{"formula": "cubic Cs3S4Ta", "sg": "I-43m", "case": "constrained to the Tl3TaS4 lattice", "xc": "HSE06", "lowest zone-center optical phonon frequency (negative if imaginary) [cm^-1]": 47.39}
{"formula": "triclinic ordered Ga2Te0.5Se2.5", "sg": "P1", "xc": "PBEsol", "largest normal-mode wavenumber at the simulation cell's Brillouin-zone center [cm^-1]": 269.7, "ΔH_mix relative to Ga2Se3 (Cc) and Ga2Te3 (Cc) [meV per atom]": 10.50, "harmonic mean of the directional hole effective masses [mₑ]": 0.202}
{"formula": "hexagonal C2InSiZr4", "sg": "P-6m2", "xc": "PBEsol", "lattice parameter a [Å]": 3.310, "c-axis lattice parameter [Å]": 14.21, "ρ [g/cc]": 6.551, "average nearest-neighbor distance [Å]": 2.458}
{"formula": "Hg2Zn3STe4", "sg": "R3m", "case": "on the lattice of Cd2Zn3STe4", "xc": "r²SCAN", "remark": "doubtful: differences from other cells or methods may come from unequal k-meshes, smearings or other settings", "lowest zone-center optical phonon frequency (negative if imaginary) [cm^-1]": 17.67}
{"formula": "Ta2MoN3", "sg": "R32", "xc": "LDA", "electronic density of states near the Fermi level (within about 0.4 eV) [states/eV per atom]": 0.370}
{"formula": "rhombohedral ordered AlP0.5Sb0.5", "sg": "R3m", "xc": "r²SCAN", "cell volume per atom [Å³/atom]": 25}
{"formula": "rhombohedral C7Si4Ti3", "sg": "R3m", "xc": "AM05", "remark": "doubtful: it includes the strain energy of another functional's geometry", "formation energy [eV per atom]": -0.1}
{"formula": "K2CaMgP2", "sg": "P-4m2", "xc": "PET-MAD-S 1.6 (machine-learned potential)", "elastic modulus C44 [GPa]": 12.17, "Poisson's ratio from the Hill-averaged bulk and shear moduli": 0.251, "polycrystalline longitudinal elastic wave velocity v_l [km/s]": 5.107, "polycrystalline transverse sound velocity [km/s]": 2.946, "Debye temperature from elastic wave velocities [K]": 320.8}
{"formula": "monoclinic BiO3Sc", "sg": "Cc", "case": "+3% (100) biaxial strain, out-of-plane dimension fixed", "xc": "PBEsol", "average nearest-neighbor distance [Å]": 2.124, "shortest Bi–neighbor distance in the first coordination shell [Å]": 2.188, "distance from Bi to its farthest first-shell neighbor [Å]": 2.576}
{"formula": "SrCa2As2P", "sg": "Amm2", "xc": "HISS+SOC", "ΔH_mix relative to Ca3As2P (P-62m) and Sr3As2P (P-62m) [meV per atom]": 9.519}
{"formula": "rhombohedral F3Na3O3W", "sg": "R3", "xc": "PBEsol", "static ε_r": 6}
{"formula": "MgTaCo2", "sg": "P4/mmm", "xc": "r²SCAN", "ρ [g/cc]": 9.368, "average nearest-neighbor distance [Å]": 2.607, "lattice parameter a [Å]": 3.039, "c-axis lattice parameter [Å]": 6.203, "average Co-site bond length (14 nearest neighbors) [Å]": 2.827}
{"formula": "PdCoIn2", "sg": "Fm-3m", "xc": "LDA", "calculated band gap [eV]": 0.0}
{"formula": "tetragonal BiCu2LaO2Se2", "sg": "P4mm", "case": "biaxial ε_∥ = +0.5%, (100) plane", "xc": "HSE06", "lowest zone-center optical phonon frequency (negative if imaginary) [cm^-1]": 35.30}
{"formula": "BaCoIrCu", "sg": "Cm", "xc": "HISS", "remark": "doubtful", "cell volume per atom [Å³/atom]": 22}
{"formula": "Sr2CaSe3", "sg": "P-3m1", "xc": "LDA", "conduction-band effective mass [mₑ]": 0.36}